Simulation summary

r²SCAN+rVV10 gives PbTiO4 (Cmm2) a formation energy of -2.2 eV per atom.
r²SCAN predicts that the (001) surface of Y4Ge3Si (Pmm2) (remark: on the first side of (001), next to Ge and Y) has a barrier to splitting gaseous N2 in r2SCAN of 1.13 eV, a barrier to splitting adsorbed N2 in r2SCAN of 1.96 eV, a transition-state energy for splitting N2 in r2SCAN of 1.130 eV and an energy of N2's fragments side by side in r2SCAN of -0.89 eV.